First-principles data

| Formula | Symmetry | Method | Energy separation between the two highest valence bands [eV] |
|---|---|---|---|
| Ag<sub>2</sub>PdCl<sub>2</sub>F<sub>2</sub> | Cmce, No. 64 | r2SCAN | 0.35 |
| K<sub>3</sub>Y<sub>3</sub>TiSe<sub>8</sub> | R-3m, No. 166 | r2SCAN+rVV10 | 0.00 |
| orthorhombic strontium tin oxide | Pnma, No. 62 | r2SCAN | 0.00 |
| RbCuCl<sub>4</sub> | C2/c, No. 15 | r2SCAN+rVV10 | 0.00 |
| Li<sub>3</sub>Mg(CO<sub>3</sub>)(PO<sub>4</sub>) | P2<sub>1</sub>, No. 4 | r2SCAN | 0.00 |
| Rb<sub>2</sub>NiCl<sub>6</sub> | Fm-3m, No. 225 | r2SCAN+U+rVV10 | 0.00 |
| C<sub>11</sub>H<sub>16</sub>N<sub>2</sub>O<sub>5</sub>S | P-1, No. 2 | r2SCAN+rVV10 | 0.02 |
| AgV2AsO8 | P-3m1 | r2SCAN | 0.00 |
| rhombohedral ordered Rb0.25K0.75NO3 | R32 | r2SCAN | 0.08 |
| BiInTe<sub>3</sub> | P2<sub>1</sub>/m, No. 11 | r2SCAN+rVV10 | 0.28 |
| SrCaMgSi2O7 | P21 | r2SCAN | 0.00 |
| AsCl<sub>11</sub> | P-1, No. 2 | r2SCAN+rVV10 | 0.08 |